r2SCAN+rVV10 run on initially bare NbN(100) after substitution of 5.2 N/nm² by O, lateral cell area of 0.78 nm² (remark: from a provisional projection; the slab may be too thin) finished: average ICOHP of the O-Nb bonds for added O coordinated to 1 Nb = -12.29 eV, avg. O-Nb bond order from ICOBI, added O on 1 Nb = 2.07